crystal, theory, remark, log10 of the doping limit per cubic centimeter
"SnSe, doped with 10^20 cm⁻³ Ag, grown at 700 °C with anion share 1", our DFT code (r2SCAN), "in holes, at the solubility limit", 20.47
"crystal of GaAs with beryllium doping of 10^16.1 per cm³, thermally annealed at 400 °C following 750 °C growth at anion share 0.6 under hydrogen at 10^−1 bar", VASP (PBEsol), "in holes, at the solubility limit", 20.73
"SnS with Na impurities at 10^18.4 cm⁻³, grown at 300 °C under conditions corresponding to 1 on a scale from anion-poor (0) to anion-rich (1)", HSE (33% exact exchange) defect energies in mass action, "in holes, at the solubility limit", 19.01
Ga-doped Si with a doping level of 10^19 cm⁻³ and a growth temperature of 1000 °C, VASP (PBEsol with hybrid band edges), "in holes, at the solubility limit", 19.69
"4H-SiC crystal grown in hydrogen (10^0 bar, 1800 °C, anion share 0.8) with Al incorporated at 10^20.2 cm⁻³", VASP (PBEsol with hybrid band edges), "hydrogen from H2 or its compound with the anion, whichever gives it the lower chemical potential; in holes, at the solubility limit", 17.24
"WS2, doped with 10^20.6 cm⁻³ Nb, grown at 1100 °C with anion share 0.75 and 10^−3.5 bar of hydrogen, annealed at 425 °C", HSE06 defect energies with mass action, "hydrogen from H2 or its compound with the anion, whichever gives it the lower chemical potential; in holes, at the solubility limit", 20.63
"ZnTe with P impurities at 10^17 cm⁻³, grown at 900 °C under conditions corresponding to 0.4 on a scale from anion-poor (0) to anion-rich (1)", our DFT code (r2SCAN), "in holes, at the solubility limit", 20.14